Simulation summary

1. anatase TiO$_{2}$ supercell of 12 formula units with 1 Ti replaced by Sr and 1 O vacancy, lowest arrangement found, stress-free, space group P1, the ideal anatase cell's axes a ≤ b: DFT-LDA (remark: the same calculation in r2SCAN+rVV10 missed its lab check; the anatase cell is partly reconstructed) soft-mode frequency along c 285 cm-1, soft-mode share of the ionic permittivity along a 0.12